Calculated properties

crystal	symmetry	case	theory	result	measured
GaBAs2	P3m1	(0001) biaxial strain, ε = -1.2%	PET-OMAD-S+D3(BJ) (machine-learned potential)	lattice thermal conductivity (κ_xx + κ_yy + κ_zz)/3 at room temperature 38.63 W/(m·K); κ_ph(300 K) perpendicular to the c axis 44.22 W/(m·K); lattice thermal conductivity in the c direction at room temperature 27.45 W/(m·K); directionally averaged lattice thermal conductivity at room temperature without isotope scattering 39.21 W/(m·K)	-
BaZnO2	R-3m	-	PET-OMAD-S (machine-learned potential)	lattice thermal conductivity (κ_xx + κ_yy + κ_zz)/3 at room temperature 6.513 W/(m·K); κ_ph(300 K) perpendicular to the c axis 5.863 W/(m·K); lattice thermal conductivity in the c direction at room temperature 7.812 W/(m·K); directionally averaged lattice thermal conductivity at room temperature without isotope scattering 6.558 W/(m·K)	-
BaSr3O4	P6_3/mmc	-	PBEsol	lattice thermal conductivity (κ_xx + κ_yy + κ_zz)/3 at room temperature 3.549 W/(m·K); κ_ph(300 K) perpendicular to the c axis 3.164 W/(m·K); lattice thermal conductivity in the c direction at room temperature 4.318 W/(m·K); directionally averaged lattice thermal conductivity at room temperature without isotope scattering 3.555 W/(m·K)	-
Cd3HgS4	R3m	-	PET-MAD-S 1.6 (machine-learned potential)	lattice thermal conductivity (κ_xx + κ_yy + κ_zz)/3 at room temperature 1.709 W/(m·K); κ_ph(300 K) perpendicular to the c axis 2.147 W/(m·K); lattice thermal conductivity in the c direction at room temperature 0.833 W/(m·K); directionally averaged lattice thermal conductivity at room temperature without isotope scattering 1.741 W/(m·K)	-
3R-AgAlO2	-	(0001) biaxial strain, ε = +0.8%	PET-MAD-S 1.6+D3(BJ) (machine-learned potential)	lattice thermal conductivity (κ_xx + κ_yy + κ_zz)/3 at room temperature 42.40 W/(m·K); κ_ph(300 K) perpendicular to the c axis 43.63 W/(m·K); lattice thermal conductivity in the c direction at room temperature 39.92 W/(m·K); directionally averaged lattice thermal conductivity at room temperature without isotope scattering 42.91 W/(m·K)	-
MgZn2S3	P3m1	-	r²SCAN	lattice thermal conductivity (κ_xx + κ_yy + κ_zz)/3 at room temperature 17.08 W/(m·K); κ_ph(300 K) perpendicular to the c axis 18.39 W/(m·K); lattice thermal conductivity in the c direction at room temperature 14.48 W/(m·K); directionally averaged lattice thermal conductivity at room temperature without isotope scattering 17.79 W/(m·K)	-
theta-Al2O3	-	-	PET-OMat-S (machine-learned potential)	lattice thermal conductivity (κ_xx + κ_yy + κ_zz)/3 at room temperature 31.70 W/(m·K); directionally averaged lattice thermal conductivity at room temperature without isotope scattering 31.75 W/(m·K)	Al2O3 (phase not stated): thermal conductivity 0.29 W/(cm K) (ceramic, 293 K, 99% pure)
Rb2Li2SSe	P4mm	-	PET-OMat-S (machine-learned potential)	lattice thermal conductivity (κ_xx + κ_yy + κ_zz)/3 at room temperature 1.307 W/(m·K); κ_ph(300 K) perpendicular to the c axis 1.532 W/(m·K); lattice thermal conductivity in the c direction at room temperature 0.857 W/(m·K); directionally averaged lattice thermal conductivity at room temperature without isotope scattering 1.317 W/(m·K)	-
ScAlN2	P3m1	-0.75% uniaxial strain along [11-20]	PET-MAD-S 1.6 (machine-learned potential)	lattice thermal conductivity (κ_xx + κ_yy + κ_zz)/3 at room temperature 64.34 W/(m·K); κ_ph(300 K) perpendicular to the c axis 70.07 W/(m·K); lattice thermal conductivity in the c direction at room temperature 52.86 W/(m·K); directionally averaged lattice thermal conductivity at room temperature without isotope scattering 64.37 W/(m·K)	-
BN	F-43m	-	PBEsol	lattice thermal conductivity (κ_xx + κ_yy + κ_zz)/3 at room temperature 877.3 W/(m·K); directionally averaged lattice thermal conductivity at room temperature without isotope scattering 1848 W/(m·K)	thermal conductivity 6 W/(cm K) (cubic, 300 K)
Al2TeSe4	I4/m	at p = 1.5 GPa	PET-OMat-S (machine-learned potential)	lattice thermal conductivity (κ_xx + κ_yy + κ_zz)/3 at room temperature 5.170 W/(m·K); κ_ph(300 K) perpendicular to the c axis 4.402 W/(m·K); lattice thermal conductivity in the c direction at room temperature 6.704 W/(m·K); directionally averaged lattice thermal conductivity at room temperature without isotope scattering 5.322 W/(m·K)	-
Cd4STe3	Amm2	-	PET-OMAD-S (machine-learned potential)	lattice thermal conductivity (κ_xx + κ_yy + κ_zz)/3 at room temperature 3.106 W/(m·K); directionally averaged lattice thermal conductivity at room temperature without isotope scattering 3.144 W/(m·K)	-